Simulation summary

InCdF3 (space group Pm-3m) by vdW-DF-cx -> ΔHf -2.13 eV atom⁻¹